Simulation summary

## (0 0 1) SrCa$_{3}$Rh surface (space group P$\bar{1}$), film 7.0 angstroms in thickness
HSE06 results
calculated VBM–CBM gap: 0.00 eV

## Cs2NiCl5 (space group I4mm), (100) surface, 18.0 Å film
vdW-DF2 results
ionization potential: 6.56 eV

## IrRh$_{2}$In$_{4}$, thin (10$\bar{1}$1)-oriented layer, slab thickness of about 8 Å, indexed in the ordered cell, In atoms nearest the surface replaced with Ga
HSE06 results
work function φ: 4.28 eV

## Nb$_{2}$Si$_{3}$C$_{5}$ (space group P3m1), V$_\text{C}^{×}$ (site 1 of 5), periodic cell with 40 atoms
HSE06 results
DOS within ~0.4 eV of E$_{F}$: 0.241 states/eV per atom

## Ru3PtAl4 (space group Pmmm), Ge substituting for Al (next to 6 Al, 2 Pt and 6 Ru), 1 in 16
r2SCAN results
substitution energy E$_{sub}$: 0.88 eV

## ThIrBi, thin (110)-oriented layer, thickness ~7 Å, Sc replacing the outermost Th atoms
PBEsol results
work function φ: 3.98 eV

## WMo$_{11}$ (space group Immm), V$_\text{Mo}^{×}$ (site 1 of 5), supercell of 24 atoms, under tungsten-rich conditions
mBEEF results
remark: doubtful: it includes the strain energy of another functional's geometry
E$_{form}$: 3.45 eV

## Ti$_{3}$RuCu$_{2}$ (space group P4/mmm), V$_\text{Ti}^{×}$ (next to 4 Cu and 4 Ru), 24-atom supercell, referenced to the pure elements
SevenNet-l3i5 (machine-learned potential) results
E$_{form}$: 2.40 eV

## Pb$_{5}$SSe$_{4}$ (space group I4/m), Ge$_\text{Pb}$ (next to 2 S and 4 Se), 1/15 substitution
PBEsol results
unit cell dimension a: 9.527 Å
lattice constant c: 6.078 Å
average distance from the dopant site to its 6 nearest neighbors: 2.909 Å
per-atom volume change ΔV/V$_{0}$: -0.994 %

## BaZn$_{2}$Al$_{5}$ (space group Immm)
r2SCAN results
atomic volume: 20.0 Å³/atom

## Sc4BiTe2S (space group Pmmm)
vdW-DF-cx results
calculated VBM–CBM gap: 0.00 eV

## Y5InAl4 (space group P4/mmm), neutral Al vacancy (site 1 of 2), 40-atom cell, from the pure elements
HSE06 results
remark: doubtful: it includes the strain energy of another functional's geometry
E$_{form}$: 1.01 eV